DFT-PBEsol predicts that strontium platinum silicide (Sr2Pt6Si) [C2/m] (+3% [100] uniaxial strain, lateral dimensions fixed) has a N(E) within ~0.2 eV of EF of 0.342 states/eV per atom, an E_strained − E_unstrained of 11.19 meV per atom and a uniaxial tensile stress (negative in compression) of 6.352 GPa.
DFT-PBEsol gives platinum nickel germanide (PtNi3Ge2) [P4mm] a calculated energy band gap of 0.0 eV.